Simulation summary

SG4 gives Ba3Sn5 (Cmcm) ((001) in-plane biaxial strain of +3%) an energy difference ΔE with respect to the unstrained lattice of 12.41 meV/atom and a half-trace of the in-plane stress tensor (compression negative) of 1.922 GPa.

r2SCAN+SOC gives NbWMn4 (P-3m1) a volume per atom of 13 Å³/atom.

rev-vdW-DF2 gives Hf2Sn3S4Se6 (P3m1) a volume per atom of 25 Å³/atom.

PET-OMAD-S (machine-learned potential) predicts that PtPdLiGa (P4mm) (remark: without LO-TO splitting) has a highest-frequency Γ mode without LO–TO splitting of 439 cm⁻¹.

HSEsol gives Hf2SiPTe2 (P-4m2) a calculated bandgap of 0.0 eV.

SG4 predicts that LiHg2TlTe4 (I-42m) has an elastic stiffness coefficient c33 of 41.09 GPa, an elastic stiffness coefficient c44 of 13.86 GPa, a Poisson's ratio (Hill) of 0.347, a longitudinal sound velocity vl (polycrystalline) of 2.537 km/s, a speed of sound (shear waves, polycrystal) of 1.228 km/s and a Debye temperature from elastic constants of 127.0 K.

HSE12 predicts that Au7Cu (Fmmm) has a density of electronic states g(E) within roughly 0.2 eV on either side of the Fermi level of 0.222 states/eV per atom.

N12-SX gives In2TiF6 (P-3m1) (+2.4% axial strain in the [1-100] direction) a calculated bandgap of 3.9 eV.